Computed values

| Formula | Space group | Case | Method | Remark | Result |
|---|---|---|---|---|---|
| galena (lead sulfide) | #225 | strontium dopant on a lead site, μ_i = μ_i(pure element) for every species | r²SCAN+rVV10 with HSE06 band edges | not checked against measurements | midgap formation energy -3.57 eV; most stable charge state with the Fermi level at midgap 0.00 e |
| TiC (titanium carbide) | #225 | argon interstitial, competing low-energy geometry, Ar_C plus the kicked-out C in an off-lattice position, Ar coordination: 6 Ti + 12 C, d(Ar–nearest ideal C site) = 0.04 Å | DFT-r2SCAN | rough, from a coarse k-mesh | defect relaxation volume 19.2 Å³ |
| Si dangling bond (backed by two O and one Si) with added S near the interface of SiO2 on Si(001) (model 2) | - | at a depth of 0.9 Å in amorphous SiO2 from interface 1 | HISS | one site in one model; the defect moves or rebonds away from this site; the site was built around H, so may be tight; a lower structure may be missing; the passivant also bonds to other atoms; includes a wider rearrangement of the stack; not checked against measurements | dissociation energy to release a free S atom with the Fermi level at midgap of Si (positive if bound) 2.67 eV; binding energy relative to an isolated S atom with the Fermi level at the Si conduction band minimum (positive = bound) 4.08 eV |
| clean MgO(100) surface | - | ordered monolayer of the amine C12H27N (R-NH2 → RNH2*, R = dodecyl), packing density 3.79 molecules/nm², 1 per supercell | r²SCAN+rVV10 on rev-vdW-DF2 geometries | this kind of calculation missed its lab check; such changes were mostly too negative | work function change upon coating (vacuum level shift, no band bending) -1.32 eV |
| wurtzite ZnO | P63mc | Cu on Zn's site next to Na on Zn's site, charge 0, spin 1, about Cs symmetry, nucleus: Zn with 4 O at 1.95 to 2.03 Å, 3.22 Å from the atom with the most spin, mean of 2 alike | DFT-HSE06 | the isotropic part lacks core polarization | ⁶⁷Zn principal hyperfine coupling constant (smallest in magnitude) -2.18 MHz; ⁶⁷Zn HFC tensor eigenvalue of intermediate magnitude -3.19 MHz; largest-magnitude principal value of the ⁶⁷Zn hyperfine tensor -3.50 MHz |
| a-InGaO (In:Ga = 1:5) | - | Ga atom (bonded to 4 O; 2.74 Å from the defect) at interstitial H (charge -1; as a hydroxyl; nearest metals Ga at 2.4 Å, In at 2.6 Å, Ga at 2.7 Å, Ga at 2.9 Å and Ga at 2.9 Å) | HSE06 on r²SCAN geometries | such values missed their lab check; a learned potential made the glass; metals trap two of the electrons, and in HSE06 such forms are almost never as stable as charge +1 | NQCC C_Q for Ga-71 -14.4 MHz |
| the reaction AlH(CH3)2* → Al(CH3)2* + H* on Al/Co-terminated CoAl(110) precovered with 14.3 Al per nm² | - | 0.91 nm² cell | r²SCAN+rVV10//rev-vdW-DF2 | this method puts whole depositions too far uphill; it may split as it lands; an adsorbed state may be short-lived; the slab's lower magnetic state isn't used | surface reaction energy ΔE, each adsorbate in its own cell 0.23 eV |
| gaseous Si2H3 | - | name: disilenyl radical | binary-encounter-Bethe (BEB) theory on G0W0 levels//ωB97X-D3(BJ) | this method missed its lab check | maximum total electron-impact ionization cross section 9.53 Å² |
| β-silicon nitride | - | hafnium dopant on a silicon site, defect charge -2, conc. 1E20 cm-3, w/o free-carrier scattering, directional avg. | PBEsol (partly with r²SCAN force constants) + T-matrix and Boltzmann transport | the same calculation in r2SCAN missed its lab check on dopants that give free carriers; the defect's scattering is probably a little low; this method makes the pure crystal's conductivity far too high; a defect's relative effect may be much too large | reduction in lattice thermal conductivity at 300 K 75 % |
| vacancy-compensated Y-doped HfO2 (monoclinic, P21/c) with 12.5% Y on cation sites and 3.12% vacancies on O sites | - | coherent with the (001) plane of the polar phase at +2% biaxial strain, in its own most stable orientation, one SQS supercell (Hf28Y4O62) | r²SCAN+rVV10 | not checked against measurements | relative energy with respect to the ferroelectric Pca2_1 film -50.5 meV per formula unit |
| α-gallium nitride | - | arsenic dopant on a nitrogen site paired with a lithium dopant on a gallium site, +1 charge state, S = 1/2, symmetry close to C1 | DD-PBE0 on HSE06 geometries | a lower, rearranged state exists | net spin magnetization summed over all As sites 0.39 electrons; net spin magnetization summed over all Ga sites 0.14 electrons; net spin magnetization summed over all Li sites 0.01 electrons; net spin magnetization summed over all N sites 0.46 electrons |
| polar o-HfO2 with 12.5% of the cations replaced by Sc and 3.12% of the O sites left vacant as compensation | - | (111) epitaxial film, biaxial strain of 0%, alloy modelled by one Hf28Sc4O62 SQS, spatially uniform switching via a tetragonal structure | r²SCAN+rVV10 | this method missed its lab check; the tetragonal structure is distorted; real films switch at far lower fields | homogeneous-switching coercive field from the path's steepest slope, forward 17.0 MV/cm; backward intrinsic coercive field (maximum-slope estimate from the switching path) 8.4 MV/cm |
| amorphous Ga2O3 | - | O atom (bonded to 3 Ga; 3.11 Å from the defect) at interstitial H (charge +1; as a hydroxyl; nearest metals Ga at 2.3 Å, Ga at 2.3 Å, Ga at 2.5 Å, Ga at 2.5 Å and Ga at 3.1 Å) | DFT-r2SCAN | not checked against measurements; a learned potential made the glass; without the cell's charged background, about 0.2 eV higher per unit of positive charge; with the core hole its sign may differ | ΔE_B(O 1s, initial state) with respect to the pristine-film O average 0.43 eV; initial-state chemical shift of the O 1s XPS binding energy from the same atom's defect-free value 0.06 eV |
| amorphous In-Ga-Zn oxide (In:Ga:Zn = 2:3:1) | - | O atom (bonded to 3 In at 2.01 to 2.16 Å), defect-free, quenched sample 8 | DFT-r2SCAN | such values missed their lab check; a learned potential made the glass | ¹⁷O C_Q 4.44 MHz; EFG asymmetry parameter η 0.88 |
| α-cristobalite SiO2(101) with 4.9 single silanols per nm² | - | etch step (*CH2)(*O)2SiF + CH3F(g) → (*CH2)(*O)SiF2 + *OCH3 (CH3F breaking the Si-O back bond; CH2 in place of one of the site's O neighbours), 1.63 nm² cell | transition-state theory on HSE06-D3(BJ)//r²SCAN+rVV10 with a ωB97M-V cluster correction | r2SCAN+rVV10 missed its lab check on barriers; a lower path may exist | common logarithm of the rate in s⁻¹ per empty site for crossing the barrier from the gas at 1 Torr and 25 °C -51.4; common logarithm of the rate in s⁻¹ per empty site for crossing the barrier from the gas at 1 Torr and 250 °C -28.8; common logarithm of the rate in s⁻¹ per empty site for crossing the barrier from the gas at 1 Torr and 600 °C -16.5; log₁₀[k(25 °C)/s⁻¹] for reaction from the adsorbed complex -47.3; log₁₀[k(250 °C)/s⁻¹] for reaction from the adsorbed complex -22.3; log₁₀[k(600 °C)/s⁻¹] for reaction from the adsorbed complex -8.9 |
| interstitial H near the interface of amorphous ZrO2 on amorphous Al2O3 | - | 0.3 Å into the amorphous Al2O3 from interface 2, bonded to 1 O at charge +1, bonded to 2 Zr at charge -1 | DFT-HSE06 | one site in one model; a metastable level; the H stays a proton, with its electrons on the stack's own atoms; this method missed its lab check; includes rebonding | vertical charge transition level above the VBM of amorphous ZrO2 (charge 0 → +1) 3.37 eV; lattice relaxation energy following the vertical 0 → +1 transition 1.34 eV; ΔQ (+1/0) 3.8 amu^½ Å |